First-principles data

The reaction Sn-O + NH3 → Sn-NH2 + H-O of one molecule with one Sn-O bond in amorphous SnO2 (at one 2.06 Å bond picked as typical, with the attacked Sn bonded to 5 O, and the leaving O to 3 Sn at angles of 119° and 131° to the bond, at the transition state) was studied in r2SCAN+rVV10 (remark: a learned potential made the glass; other bonds change too), where its wavenumber of the imaginary mode with the remaining glass immobilised equals 451 cm⁻¹, its Sn–O distance (attacked atom to leaving atom) equals 2.94 Å, its distance between the attacked Sn and the N of the molecule equals 2.15 Å, its distance between the N of the molecule and the transferred H equals 1.32 Å and its leaving O–transferred H separation equals 1.12 Å. Within RPBE//r2SCAN+rVV10, the reaction Al* + F* + HCl(g) → AlCl* + HF(g) at a top Al atom (originally bonded to 6 F) on α-AlF3(01-12) at its sixfold site (1.92 nm² cell) (remark: not checked against measurements) is found to have a ΔE_rxn for the ligand-uptake step of 0.42 eV. Within r2SCAN-D4//ωB97X-D3(BJ), the gas-phase proton-transfer reaction TiH₂Br₂ + H₂ → TiH₃Br + HBr (remark: the same calculation in ωB97M-V missed its lab check on transition metals' reaction enthalpies) is found to have a molar reaction enthalpy ΔrH at T = 298 K of 209.5 kJ mol⁻¹. Within rev-vdW-DF2, the band of the antisymmetric deformation of CH3 bonded to N (the lower in wavenumber of 2 such; one mode per cell) at the reacting site before the step NMe2* + H* → HNMe2 (earlier: HNMe2 dissociates at a bond to H) on bare Ir(111) (1.0 nm² cell) (remark: such values missed their lab check in r2SCAN+rVV10) is found to have a vibrational frequency in the harmonic approximation of 1344 cm⁻¹. Within r2SCAN+rVV10, CF₄ on an initially clean (110) surface of InP (non-dissociative adsorption, θ = 0.68 nm⁻²) is found to have an adsorbate charge state from Bader charge analysis (net charge, electron gain negative) of -0.04 e and a vacuum-level change caused by the adsorbate of -0.12 eV. Within r2SCAN+rVV10, the etch step (*Si)(*SiF)2SiF + Cl(g) → (*Si)(*SiF)SiClF + *SiF• (Cl• breaking the Si-Si chain bond) on Si(110), with one F on each top Si atom (1.25 nm² cell) (remark: this method missed its lab check on barriers; a barrierless path may exist; a lower path may exist; any barrier to the etchant's arrival is left out; other bonds change too; semilocal DFT tends to lower or remove radicals' barriers; the saddle covers only a later part of the step; the saddle may be that of another motion) is found to have an activation energy relative to the start of the reaction path of 1.32 eV. C₂H₄ adsorbed on germanium (100)-(2×1) with one OH and one H on every dimer, the OH groups lined up on the same side of the row (coverage 0.78 per nm², reacted: 2 of its C on 1 Ge, inserted into a surface bond, and in the surface 1 Ge-Ge bond opened) was studied in ωB97M-V//r2SCAN+rVV10 (remark: not checked against measurements; other products may be lower), where its reactive adsorption energy relative to the gas-phase molecule (negative = exothermic) equals -1.06 eV. the reactant complex of the gas-phase insertion IrH(CO)4 + SiCl2 → Ir(SiHCl2)(CO)4 (singlet) was studied in PBE0-D3(BJ)//ωB97X-D3(BJ) (remark: not checked against measurements), where its H(298 K) − ΣH(free reactants, 298 K) equals -23.1 kJ mol⁻¹. A C atom (in CH3; bonded to 3 H, and to Si of the surface) of reacted SiMe3Cl (split into C2H6ClSi (on C and Si) and CH3 (on Si)) on bare 4H-SiC(112̄0) (0.93 nm⁻² coverage) was studied in r2SCAN on r2SCAN+rVV10 geometries (remark: other products may be lower), where its ground-state partial charge on C from Bader analysis equals -0.73 e, its final-state partial charge on C from Bader analysis, including the charge of the core hole equals -1.46 e and its adsorbate Bader electron gain in the core-hole state (overstates charge transfer) equals 0.24. Within ωB97M-V/SMD//B3LYP-D4 with no outer waters, the aqueous-phase ligand exchange between [NbO(C₂H₃O₂)(OH)₂(H₂O)₂] and C₂H₄O₂ yielding [NbO(C₂H₃O₂)(C₂H₄O₂)(OH)₂(H₂O)] + H₂O (ligand, in any protonation state: acetate) (remark: not checked against measurements, and ωB97M-V/SMD's mean absolute error on binding constants is 9.3 log units) is found to have a log_10 K (25 °C) of -1.3 and a standard molar Gibbs energy of reaction at 25 °C of 7.2 kJ mol⁻¹. A Zn atom (neighbours O at 1.89, 1.92, 1.99 and 2.03 Å; nearest metal Zn at 2.68 Å; 2.38 Å from the defect) at interstitial H (charge +1; as a hydroxyl; nearest metals Zn at 2.4 Å, Zn at 2.4 Å, Zn at 2.5 Å, Zn at 2.6 Å and In at 2.6 Å) in a-InZnO (In:Zn = 1:2) was studied in LAK on r2SCAN geometries (remark: such values missed their lab check; a learned potential made the glass), where its ⁶⁷Zn NQCC (C_Q) equals -21.8 MHz and its ηQ equals 0.79. An In atom (neighbours O at 2.11, 2.11, 2.17 and 2.22 Å; H at 1.77 Å; nearest metal Zn at 3.18 Å; 1.77 Å from the defect) at an O vacancy holding one H (charge -1; as H on metal; the missing O was bonded to 3 In; nearest metals In at 1.9 Å, In at 2.0 Å, In at 3.4 Å, In at 3.5 Å and Zn at 3.5 Å) in a-InZnO (In:Zn = 5:1) was studied in HSE06 ΔSCF on r2SCAN geometries (remark: not checked against measurements; a learned potential made the glass; it may ionize in a larger cell; metals trap two of the electrons, and in HSE06 such forms are almost never as stable as charge +1; without the cell's charged background, about 0.2 eV higher per unit of positive charge), where its In 3d core-level binding energy shift relative to the In average in the defect-free film equals 0.15 eV. Within RPBE//rev-vdW-DF2, Cu(CF2C(O)CHC(CF3)O)(hfac) adsorbed on Al/Cu-terminated η2-CuAl(001) (axes b < c < a) (hfac: hexafluoroacetylacetonate) (remark: the same calculation in rev-vdW-DF2 missed its lab check; some starts fell apart, so it may be short-lived) is found to have a ΔEf (vs. Cu(s), H₂O(g), CH₄(g), HF(g), H₂(g)) of 20.50 eV. Within r2SCAN+rVV10 with HSE06 band edges, H at the Se position in ordered Mg₀.₅Zn₀.₅Se (P4̄m2, no. 115) (ordered alloy, elemental reference states for all atomic chemical potentials) (remark: not checked against measurements) is found to have a defect formation enthalpy with the Fermi energy at midgap of 2.90 eV and an energetically most favorable charge state, Fermi level halfway between VBM and CBM of 1 e. Within G0W0@ωB97X-D3(BJ)//ωB97X-D3(BJ), gaseous IrCl4 (name: iridium tetrachloride) (remark: not checked against measurements) is found to have an ionisation energy of occupied level 13, counted from the highest, degenerate levels grouped of 14.6 eV, an ionisation energy of occupied level 14, counted from the highest, degenerate levels grouped of 14.7 eV, an ionisation energy of occupied level 15, counted from the highest, degenerate levels grouped of 15.6 eV, an ionisation energy of occupied level 16, counted from the highest, degenerate levels grouped of 15.6 eV, an ionisation energy of occupied level 17, counted from the highest, degenerate levels grouped of 16.0 eV and an ionisation energy of occupied level 18, counted from the highest, degenerate levels grouped of 16.0 eV. Within r2SCAN on HSE06 geometries, Al at the La position complexed with N at the O position in hexagonal lanthanum sesquioxide (P3̄m1, no. 164) (charge +2, spin 1/2, on the O site with 4 La at a mean 2.39 Å, about C1 symmetry, nucleus: Al with 3 O at 1.78 Å and 1 N at 1.94 Å, part of the defect, 1.94 Å from the atom with the most spin) is found to have a ²⁷Al CQ of -8.82 MHz and a local spin population from Voronoi analysis of 0.003 electrons. Within rev-vdW-DF2, an ordered monolayer of the phosphonic acid C10H6F17O3P (R-PO(OH)2 → RPO3H* + ½ H2, R = 1H,1H,2H,2H-perfluorodecyl) on clean Ta(110) single-crystal surface (surface density 3.26 molecules per nm², 1 in each cell) (remark: this kind of calculation missed its lab check; such changes were mostly too negative) is found to have a work function shift relative to the uncoated surface of -2.22 eV. Within ωB97X-D3(BJ), the association complex formed by Mo(CH₃)₃F₃ and Al(CH₃)₃ in the gas phase before they exchange ligands to yield Mo(CH₃)₄F₂ and Al(CH₃)₂F (singlet state) is found to have a r(Mo–F) of the scissile bond of 2.01 Å, a Mo-F Mayer bond order (bond broken by the reaction) of 0.45, a r(Al–C) of the scissile bond of 1.99 Å, an Al-C Mayer bond order (bond broken by the reaction) of 1.00, a Mo-C bond distance (bond that forms during the reaction) of 3.87 Å and a Mo–C Mayer BO (bond made in the reaction) of 0.00. An O atom (bonded to 3 Ga; 2.99 Å from the defect) at an O vacancy with one H 4.2 Å away (charge -1; as H on metal; the missing O was bonded to 2 In, 1 Ga and 1 Zn; the metals nearest to the vacant site are In at 1.6 Å, In at 2.0 Å, Zn at 2.2 Å, Ga at 3.3 Å and Ga at 3.4 Å) in glassy InGaZnO₄ was studied in HSE06 on r2SCAN geometries (remark: such values missed their lab check; a learned potential made the glass; metals trap two of the electrons, and in HSE06 such forms are almost never as stable as charge +1), where its nuclear quadrupole coupling constant C_Q of ¹⁷O equals 5.99 MHz. the intermediate in the aqueous cleavage of the Ga-O bond of Ga(OH)2(H2O)-OGa(OH)2(H2O) (a cluster model of Ga2O3) by HO2⁻ (keeping its O-O bond) (3 further explicit waters, etchant at 1 mol/L, a path on which the metal first binds the new group; at this point: with the bond whole and a new group other than water on the metal) was studied in B3LYP-D4/C-PCM, where its distance between the central Ga and the leaving O equals 1.902 Å. Within RPBE//r2SCAN+rVV10, the removal of one surface atom as Rh(g) on initially bare Rh(100), after adsorbing 3.5 S per nm² (1.15 nm² cell) (remark: not checked against measurements; an upper bound) is found to have a minimum removal energy over the sites sampled, any ligands coming from the surface of 5.73 eV. The band of the antisymmetric C-H stretch of CH3 bonded to Si (the higher in wavenumber of 2 such; 2 modes per cell) at the reacting site after the step O-H* + O-SiMe2(NMe2)* → (O)2SiMe2* + HNMe2 (earlier: SiMe2(NMe2)2 binds at O-H and loses NMe2 as HNMe2) on OH-terminated α-Al₂O₃(0001) with 15.3 bridging OH nm⁻² (1.4 nm² per periodic cell) was studied in rev-vdW-DF2 (remark: not checked against measurements; the product may have lower forms), where its absolute IR intensity A per cell (E-field perpendicular to the surface) equals 4.9 km/mol. Within binary-encounter-Bethe (BEB) theory on G0W0 levels//ωB97X-D3(BJ), gaseous MoEt (name: ethylmolybdenum) (remark: not checked against measurements) is found to have a total ionization cross section at an incident electron energy of 50 eV of 13.8 Å², a total ionization cross section at an incident electron energy of 70 eV of 14.0 Å², a total ionization cross section at an incident electron energy of 100 eV of 13.3 Å², a total ionization cross section at an incident electron energy of 200 eV of 10.2 Å², a total ionization cross section at an incident electron energy of 500 eV of 5.87 Å² and a total ionization cross section at an incident electron energy of 1000 eV of 3.53 Å². Zn_Ta substitutional defect in amorphous Cu₅₀Ta₅₀ (mean across local environments, one per site) was studied in PBEsol on r2SCAN geometries (remark: the same calculation in r2SCAN missed its lab check; a learned potential made the glass; only 2 sites gave a value; sites were chosen for an easy hop of the host's atom), where its difference in vacancy-mediated diffusion activation energy from Ta self-diffusion, taken as barrier difference less vacancy binding energy equals -0.14 eV. Within HSE06 ΔSCF on r2SCAN geometries, C on O's site next to Y on Zr's site in HfZrO4 (Pc) (polar orthorhombic phase, Hf and Zr in alternate (001) planes, charge -1, on the O site with 2 Hf at 2.13 to 2.25 Å and 2 Zr at 2.13 to 2.26 Å, atom: C with 1 O at 1.59 Å, 2 Hf at 2.11 to 2.32 Å, 1 Zr at 2.12 Å and 1 Y at 2.45 Å, part of the defect) (remark: such values missed their lab check) is found to have a ΔEB(C 1s) relative to C_O (q = -2) of 2.62 eV. W at the Hf position complexed with a missing O atom in monoclinic hafnium(IV) oxide (3-fold Hf-coordinated O site, mean distance 2.08 Å, total magnetic moment 3 μB for q = -1 and 2 μB for q = -2) was studied in HISS (remark: the spin is unsure; the carrier changes its orbital on the way; such barriers missed their lab check, and real ones can be far lower), where its Marcus barrier for electron capture in charge state -1 equals 0.01 eV. Within HISS, C on Si's site next to a vacancy of O in α-quartz SiO2 (P3221) (net spin 1 μB at charge +1 and 0 μB at charge 0, in a metastable form at charge 0) (remark: one charge is never the lowest (negative U); one vibration describes it poorly; from an extrapolated curve; such barriers missed their lab check, and real ones can be far lower) is found to have an Eb,p (classical, CC diagram, q = 0 before capture) of 0.01 eV. Within r2SCAN, magnesium and tantalum co-doped GaN, hexagonal BN-like polymorph with planarity enforced, 4.17% and 2.08% of cation sites respectively (fully relaxed Ga₄₅Mg₂TaN₄₈ supercell, one special quasi-random structure) (remark: not checked against measurements) is found to have a lattice constant a of 3.318 Å and a lattice parameter c of 4.727 Å. Within r2SCAN molecular dynamics, one impact of a neutral 5 eV F atom on bare TiN(100) surface (normal impact, line of incidence missing the top N by 1.08 Å and the Ti 0.2 Å below the top by 1.12 Å, substrate at 0 K, z measured downward from the highest host atom, z < 0 above) (remark: the total energy wasn't well conserved; one trajectory, not a mean) is found to have an instantaneous slab kinetic energy (t = 50.8 fs) of 2.61 eV, an instantaneous slab kinetic energy (t = 62 fs) of 2.48 eV, an instantaneous slab kinetic energy (t = 86.3 fs) of 3.84 eV, an instantaneous slab kinetic energy (t = 122.5 fs) of 3.98 eV, an instantaneous slab kinetic energy (t = 228.9 fs) of 3.99 eV and an instantaneous slab kinetic energy (t = 304.7 fs) of 3.33 eV. Within HSE06, interstitial oxygen near the interface between amorphous HfO₂ and the underlying amorphous Al₂O₃ (at a depth of 5.5 Å in amorphous Al₂O₃ from interface 1, bonded to 1 Al + 1 O for q = +1 and to 3 Al for q = -2) (remark: one site in one model; a metastable level; not converged with the cell's size; this method missed its lab check) is found to have an E(-1/-2) − EV, with EV of amorphous HfO₂ of 1.67 eV, an Ec − E(-1/-2), amorphous HfO₂ of 3.88 eV, an E(-1/-2) − EV, with EV of amorphous Al₂O₃ of 1.61 eV and an Ec − E(-1/-2), amorphous Al₂O₃ of 3.82 eV. An O atom (bonded to 1 In and 2 Ga; 2.96 Å from the defect) at an O vacancy (charge +2; the missing O was bonded to 1 In and 2 Ga; nearest metals Ga at 1.7 Å, Ga at 2.3 Å, In at 2.5 Å, Ga at 3.0 Å and Ga at 3.2 Å) in amorphous In-Ga oxide (In:Ga = 1:5) was studied in r2SCAN (remark: not checked against measurements; a learned potential made the glass; without the cell's charged background, about 0.2 eV higher per unit of positive charge; with the core hole its sign may differ), where its O 1s BE shift (initial state only) vs. mean O BE of the defect-free film equals 0.15 eV and its defect-induced initial-state shift in the O 1s binding energy of the same atom equals 0.46 eV. Within PBEsol on HSE06 geometries, F at the O position complexed with Ti at the Ga position in beta-gallium sesquioxide (C2/m, no. 12) (charge +1, spin 1/2, on the O site with 3 Ga at a mean 1.91 Å and the Ga site with 6 O at a mean 2.00 Å, about C1 symmetry, nucleus: Ga with 4 O at 1.83 to 1.86 Å, 3.34 Å from the atom with the most spin) (remark: the sign means little, as η is near 1) is found to have a ⁶⁹Ga quadrupole coupling constant of 15.4 MHz.